We ran r²SCAN+rVV10 on the etch step (*O)SiF3 + Cl2(g) → *OCl + SiClF3(g) (Cl2 breaking the last Si-O back bond; once the site has reacted with 2 HF) on amorphous SiO2 with 4.1 F per nm² (at a site where one Si atom starts bonded to F at 1.56, F at 1.57, F at 1.57, O at 1.60 Å, 1.45 nm² cell) (remark: one patch of a glass that a learned potential made; one site of one small amorphous model; the surface is metastable, as it has a lower form) and found that its Bader charge on the reacting O atom in the transition state is -1.24 e and its Bader charge on the reacting Si atom in the transition state is 3.32 e.